Computed values

crystal; symmetry; system; method; remark; result
BiN2F3; P21/m; electrons; HSE06+SOC; -; "Seebeck coefficient S at T = 600 K and doping concentration 1e+18 cm⁻³ -748 μV K⁻¹; Seebeck coefficient S at T = 600 K and doping concentration 1e+19 cm⁻³ -549 μV K⁻¹; Seebeck coefficient S at T = 600 K and doping concentration 1e+20 cm⁻³ -351 μV K⁻¹; Seebeck coefficient S at T = 600 K and doping concentration 1e+21 cm⁻³ -152 μV K⁻¹"
Y3TaO7; P-1, triclinic; negative charge carriers (e⁻); r2SCAN+SOC; -; "Seebeck coefficient S at T = 600 K and doping concentration 1e+18 cm⁻³ -713 μV K⁻¹; Seebeck coefficient S at T = 600 K and doping concentration 1e+19 cm⁻³ -515 μV K⁻¹; Seebeck coefficient S at T = 600 K and doping concentration 1e+20 cm⁻³ -317 μV K⁻¹; Seebeck coefficient S at T = 600 K and doping concentration 1e+21 cm⁻³ -126 μV K⁻¹"
AgIn5Te8; P-42m; electrons; r2SCAN+SOC; The undoped crystal's own electrons and holes change the coefficient by 10 μV/K or more up to 10¹⁸ per cm³ at 900 K, and the second set's often at heavier doping and lower temperature too. Those values hang on the gap, and on giving electrons and holes the same relaxation time. r2SCAN usually makes a gap too narrow. HSE06 gives these bands a gap of 0.90 eV; "Seebeck coefficient S at T = 600 K and doping concentration 1e+18 cm⁻³ -396 μV K⁻¹; Seebeck coefficient S at T = 600 K and doping concentration 1e+19 cm⁻³ -232 μV K⁻¹; Seebeck coefficient S at T = 600 K and doping concentration 1e+20 cm⁻³ -131 μV K⁻¹; Seebeck coefficient S at T = 600 K and doping concentration 1e+21 cm⁻³ -68 μV K⁻¹"
Hf3ZrO8; I-42m; holes; r2SCAN+SOC; -; "Seebeck coefficient S at T = 600 K and doping concentration 1e+18 cm⁻³ 868 μV K⁻¹; Seebeck coefficient S at T = 600 K and doping concentration 1e+19 cm⁻³ 669 μV K⁻¹; Seebeck coefficient S at T = 600 K and doping concentration 1e+20 cm⁻³ 471 μV K⁻¹; Seebeck coefficient S at T = 600 K and doping concentration 1e+21 cm⁻³ 275 μV K⁻¹"
SrRh2Ga2; Fddd, orthorhombic; hole transport; r2SCAN+SOC; The undoped crystal's own electrons and holes change the coefficient by 10 μV/K or more up to 10¹⁹ per cm³ at 300 K, up to 10²⁰ at 600 K and up to 10²¹ at 900 K, and the second set's often at heavier doping and lower temperature too. Those values, of which some even have their sign reversed, hang on the gap, and on giving electrons and holes the same relaxation time. HSE06 gives these bands a gap of 0.05 eV; "Seebeck coefficient S at T = 600 K and doping concentration 1e+18 cm⁻³ -36 μV K⁻¹; Seebeck coefficient S at T = 600 K and doping concentration 1e+19 cm⁻³ -18 μV K⁻¹; Seebeck coefficient S at T = 600 K and doping concentration 1e+20 cm⁻³ 119 μV K⁻¹; Seebeck coefficient S at T = 600 K and doping concentration 1e+21 cm⁻³ 112 μV K⁻¹"
BaSrLaBiO6; P-1, triclinic; negative charge carriers (e⁻); HSE06+SOC; -; "Seebeck coefficient S at T = 600 K and doping concentration 1e+18 cm⁻³ -574 μV K⁻¹; Seebeck coefficient S at T = 600 K and doping concentration 1e+19 cm⁻³ -378 μV K⁻¹; Seebeck coefficient S at T = 600 K and doping concentration 1e+20 cm⁻³ -201 μV K⁻¹; Seebeck coefficient S at T = 600 K and doping concentration 1e+21 cm⁻³ -75 μV K⁻¹"
GaAl3Sb4; P-43m, cubic; negative charge carriers (e⁻); r2SCAN+SOC; The undoped crystal's own electrons and holes change the coefficient by 10 μV/K or more up to 10¹⁸ per cm³ at 900 K, and the second set's often at heavier doping and lower temperature too. Those values hang on the gap, and on giving electrons and holes the same relaxation time. r2SCAN usually makes a gap too narrow. HSE06 gives these bands a gap of 0.90 eV; "Seebeck coefficient S at T = 600 K and doping concentration 1e+18 cm⁻³ -338 μV K⁻¹; Seebeck coefficient S at T = 600 K and doping concentration 1e+19 cm⁻³ -166 μV K⁻¹; Seebeck coefficient S at T = 600 K and doping concentration 1e+20 cm⁻³ -81 μV K⁻¹"
CaHfSiO5; C2/c, monoclinic; negative charge carriers (e⁻); HSE06+SOC; -; "Seebeck coefficient S at T = 600 K and doping concentration 1e+18 cm⁻³ -551 μV K⁻¹; Seebeck coefficient S at T = 600 K and doping concentration 1e+19 cm⁻³ -357 μV K⁻¹; Seebeck coefficient S at T = 600 K and doping concentration 1e+20 cm⁻³ -189 μV K⁻¹; Seebeck coefficient S at T = 600 K and doping concentration 1e+21 cm⁻³ -79 μV K⁻¹"
Mg9Si5; P63/m; electrons; HSE06+SOC; -; "Seebeck coefficient S at T = 600 K and doping concentration 1e+18 cm⁻³ -84 μV K⁻¹; Seebeck coefficient S at T = 600 K and doping concentration 1e+19 cm⁻³ -236 μV K⁻¹; Seebeck coefficient S at T = 600 K and doping concentration 1e+20 cm⁻³ -180 μV K⁻¹; Seebeck coefficient S at T = 600 K and doping concentration 1e+21 cm⁻³ -58 μV K⁻¹"
SrYCuTe2Se; Cmcm, orthorhombic; hole transport; HSE06+SOC; -; "Seebeck coefficient S at T = 600 K and doping concentration 1e+18 cm⁻³ 528 μV K⁻¹; Seebeck coefficient S at T = 600 K and doping concentration 1e+19 cm⁻³ 336 μV K⁻¹; Seebeck coefficient S at T = 600 K and doping concentration 1e+20 cm⁻³ 173 μV K⁻¹; Seebeck coefficient S at T = 600 K and doping concentration 1e+21 cm⁻³ 53 μV K⁻¹"
Li2ZnCl4; Fd-3m; electrons; HSE06+SOC; -; "Seebeck coefficient S at T = 600 K and doping concentration 1e+18 cm⁻³ -483 μV K⁻¹; Seebeck coefficient S at T = 600 K and doping concentration 1e+19 cm⁻³ -289 μV K⁻¹; Seebeck coefficient S at T = 600 K and doping concentration 1e+20 cm⁻³ -132 μV K⁻¹"
CuGaOS; P21/c, monoclinic; hole transport; r2SCAN+SOC; The undoped crystal's own electrons and holes change the coefficient by 10 μV/K or more up to 10¹⁹ per cm³ at 600 K and up to 10²⁰ at 900 K, and the second set's often at heavier doping and lower temperature too. Those values, of which some even have their sign reversed, hang on the gap, and on giving electrons and holes the same relaxation time. r2SCAN usually makes a gap too narrow. HSE06 gives these bands a gap of 1.33 eV; "Seebeck coefficient S at T = 600 K and doping concentration 1e+18 cm⁻³ -159 μV K⁻¹; Seebeck coefficient S at T = 600 K and doping concentration 1e+19 cm⁻³ 472 μV K⁻¹; Seebeck coefficient S at T = 600 K and doping concentration 1e+20 cm⁻³ 370 μV K⁻¹; Seebeck coefficient S at T = 600 K and doping concentration 1e+21 cm⁻³ 174 μV K⁻¹"